formula, system, theory, remark, result
"first transition state in the aqueous cleavage of the Si-C bond of Si(OH)3-CH=CH2 (a cluster model of a low-k film, as made or after a plasma) by HF2⁻", "3 further explicit waters, etchant at 1 mol/L, associative path; at this point: Si-F forms", B3LYP-D4/C-PCM, -, Si–C distance to the leaving group 1.853 Å; magnitude of the unstable-mode frequency 158 cm-1; length of the partially formed Si-F bond 2.238 Å; forming bond–leaving group bond angle 82 °
"first intermediate in the aqueous cleavage of the Si-C bond of SiF-CH2 at a corner of the cage Si4(CH2)6, whose other corners bear H (a cluster model of SiC) by water", "3 further explicit waters, in pure water, associative path; at this point: adduct", B3LYP-D4/C-PCM, -, Si–C distance to the leaving group 1.954 Å; length of the new Si-O bond 1.822 Å; bond angle between the newly attached and departing groups 88 °
gaseous SiMe3(SH), -, PBE0-D3(BJ), -, distance from the central Si to the ligand C atom 1.867 Å; distance from the central Si to the ligand S atom 2.159 Å; IAO atomic charge at the Si center 1.12 e; net atomic charge of the central silicon atom by Bader partitioning 2.81 e
the transition state of the gas-phase reaction Ru(C2H5)Cp(CO)2 + Si(OH)(OSiH3)3 → RuCp(OH)(CO)2 + Si(OSiH3)3(CH2CH3), singlet path; second reactant: a molecular model of a lone silanol; surface modeled: silica, ωB97X-D3(BJ), -, r_Si–C (forming bond) 1.93 Å; MBO(Si···C) for the bond being formed 1.00
second transition state in the aqueous cleavage of the Si-C bond of SiF3-CH2CH2SiH3 (a cluster model of SiC or SiCO) by water, "3 further explicit waters, in pure water, associative path; at this point: Si-C breaks and 3 H transfers", B3LYP-D4/C-PCM, -, Si–C distance to the leaving group 2.057 Å; magnitude of the unstable-mode frequency 1233 cm-1
first transition state in the aqueous cleavage of the Si-C bond of Si(OH)3-CH2CH2SiH3 (a cluster model of SiC or SiCO) by F⁻, "3 further explicit waters, etchant at 1 mol/L, associative path; at this point: Si-F forms", B3LYP-D4/C-PCM, -, Si–C distance to the leaving group 1.866 Å; magnitude of the unstable-mode frequency 164 cm-1; length of the partially formed Si-F bond 2.268 Å; forming bond–leaving group bond angle 85 °
gaseous SiMeCl3⁺, "doublet, cation of: trichloro(methyl)silane", ωB97X-D3(BJ), -, distance between the silicon and carbon atoms 2.192 Å; centre-to-ligand Si–Cl distance 1.974 Å; bond angle ∠(C–Si–Cl) 100 °; chlorine–silicon–chlorine angle 117 °
transition state of the gas-phase reaction HfCpCl3 + Si(NH2)(OSiH3)3 → Hf(NH2)Cl3 + Si(OSiH3)3(cyclo[CHCHCHCHCH]), singlet path; second reactant: a molecular model of an amino group on oxide; surface modeled: silicon oxynitride, ωB97X-D3(BJ), "another of the model's groups binds in the highest saddle, which may lie too low", r_Si–C (forming bond) 2.56 Å; MBO(Si···C) for the bond being formed 0.27
saddle point for the gas-phase In(CH3)3 + SiH2Cl2 → In(CH3)2Cl + SiH2ClCH3 ligand-exchange reaction, on the S = 0 spin surface, ωB97X-D3(BJ), -, r_Si–C (forming bond) 2.06 Å; MBO(Si···C) for the bond being formed 0.80
second transition state in the aqueous cleavage of the Si-C bond of SiF3-CH2SiH3 (a cluster model of SiC or SiCO) by F⁻, "3 further explicit waters, etchant at 1 mol/L, associative path; at this point: Si-O forms", B3LYP-D4/C-PCM, -, Si–C distance to the leaving group 1.872 Å; magnitude of the unstable-mode frequency 46 cm-1; length of the partially formed Si-O bond 2.681 Å; forming bond–leaving group bond angle 179 °
SiF3-CH2CH2SiH3 (solvent: water), before reaction begins at the bond denoted by the dash, B3LYP-D4/C-PCM, -, Si–C distance to the leaving group 1.825 Å
product complex (PC) for the ligand exchange Ni(CH2CHCH2)2(g) + Si2H6(g) → NiH(CH2CHCH2)(g) + CH2CHCH2SiH2SiH3(g), singlet state, ωB97X-D3(BJ), -, distance between the Si and C atoms that become bonded in the reaction 1.90 Å; MBO(Si–C) for the bond formed during the reaction 1.01
gaseous Si(nPr)F2⁻, "singlet, anion of: difluoro(propyl)silicon", ωB97X-D3(BJ), -, centre-to-ligand Si–C distance 1.946 Å; centre-to-ligand Si–F distance 1.692 Å; bond angle ∠(C–Si–F) 97 °; fluorine–silicon–fluorine angle 97 °
gaseous SiMe(OEt)3, name: triethoxy(methyl)silane, ωB97X-D3(BJ), -, centre-to-ligand Si–C distance 1.850 Å; shortest distance from the central silicon atom to a ligand oxygen atom 1.635 Å; max. central atom-ligand distance d(Si-O) 1.646 Å; C-Si-O bond angle (min.) 106 °; largest ∠C–Si–O 112 °; smallest O–Si–O valence angle 105 °
prereaction complex for the ligand exchange Al(CH3)2Cl(g) + SiH2Cl2(g) → Al(CH3)Cl2(g) + SiH2ClCH3(g), singlet state, ωB97X-D3(BJ), -, distance between the Si and C atoms that become bonded in the reaction 4.14 Å; MBO(Si–C) for the bond formed during the reaction 0.00
complex formed between Al(CH3)3 and SiH(NH2)3 in the gas phase before they react to yield AlH(CH3)2 and Si(CH3)(NH2)3, singlet; second reactant: a molecular model of a hydride on nitride; surface modeled: silicon nitride, ωB97X-D3(BJ), -, distance between the Si and C atoms that become bonded in the reaction 3.50 Å; MBO(Si–C) for the bond formed during the reaction 0.03